Calculated properties

When the (11-20) surface of Al2CO [P-6m2] (5.2 Å film) is calculated with DFT-PBE, the CBM depth below vacuum is 2.77 eV.

We ran DFT-r2SCAN on Cu3Al [P2_1/m] and found that its lattice parameter along the a axis is 4.230 angstrom, its unit-cell parameter b is 2.765 angstrom, its cell length c is 8.579 angstrom and its conventional unit-cell parameter β is 102.5 °.

We ran DFT-r2SCAN on a neutral N vacancy in Li2PNO2 [Cmc21] (48-atom cell) and found that its maximum host-atom displacement is 0.114 angstrom.

We ran DFT (LDA) on YSc2N3 [P4/mmm] and found that its E_form is -2.18 eV per atom.